Simulation summary

trigonal ordered Sn0.75Ge0.25Se2 [P-3m1, No. 164], 2D form, layer count 1 by PET-OMat-S+D3(BJ) (machine-learned potential) => cleavage energy 0.4 J/m^2
monoclinic MoSe4Ta [C2/m, No. 12], 2D form, 3 ML by PBE+D3(BJ) => cleavage energy 0.6 J/m^2
β-GaS [P6_3/mmc, No. 194], 2D form, 2 ML by PBE+D3(BJ) => cleavage energy 0.3 J/m^2
orthorhombic ordered W0.5Mo0.5Se2 [Pmma, No. 51], 2D form, layer count 1 by PBE+D3(BJ) => cleavage energy 0.6 J/m^2
SnSSe [P63mc], sheet, 4 layers by PET-OMat-S+D3(BJ) (machine-learned potential) => cleavage energy 0.4 J/m^2
trigonal ordered In0.5Ga0.5Se0.5Te0.5 [P3m1, No. 156], 2D form, layer count 1 by PBE+D3(BJ) => cleavage energy 0.3 J/m^2
hexagonal BN [P-6m2, No. 187], 2D form, 3 ML by rev-vdW-DF2 => cleavage energy 0.4 J/m^2
α-GeSe [Pnma, No. 62], 2D form, 2 ML by rev-vdW-DF2 (remark: doubtful) => cleavage energy 0.5 J/m^2
trigonal BrPPt [P3m1, No. 156], 2D form, 2 ML by PET-OMat-S (machine-learned potential) (remark: doubtful: it includes the strain energy of another functional's geometry) => cleavage energy -0.1 J/m^2
rhombohedral Sb2SeTe2 [R3m, No. 160], 2D form, 2 ML by DFT (LDA) => cleavage energy 0.4 J/m^2
tetragonal CuO2Sn [P4mm, No. 99], 2D form, layer count 1 by PBE+D3(BJ) => cleavage energy 0.4 J/m^2
Ge2SeTe [Pmc21], sheet, 1 layer by rev-vdW-DF2 => cleavage energy 0.4 J/m^2
tetragonal CdO4Pb3 [P4mm, No. 99], 2D form, layer count 1 by PBE+D3(BJ) => cleavage energy 0.4 J/m^2
CuGaI4 [C2/m], sheet, 1 layer by DFT (LDA) => cleavage energy 0.2 J/m^2
1T-Se2Sn, 2D form, 2 ML by PET-MAD-S 1.6+D3(BJ) (machine-learned potential) => cleavage energy 0.3 J/m^2
Na2H6SnO6 [R-3], sheet, 1 layer by PET-OMat-S+D3(BJ) (machine-learned potential) => cleavage energy 0.6 J/m^2